DFT results

Hf6Ga2Si (P4/mmm) by vdW-DF-cx → electronic density of states near the Fermi level (within about 0.2 eV) 1.003 states/eV per atom
TaMnNi2 (I4/mmm) by PET-OMat-S (machine-learned potential) → bulk modulus K 154 GPa
In4Ga2P3As3 (P-4m2) by SG4 → aggregate shear-wave velocity VS 2.521 km/s, elastic Debye temperature θD 287.4 K
CdZn4Se2Te3 (C2/m), at 1.5 GPa by DFT (LDA) → calculated E_gap 0.00 eV